Simulation summary

HfTaSe4 (C2/m) by optB88-vdW -> electronic density of states near the Fermi level (within about 0.2 eV) 0.357 states/eV per atom
Pb (Fm-3m), (001) surface, 9.8 Å film by WC -> electronic density of states near the Fermi level (within about 0.2 eV) 0.440 states/eV per atom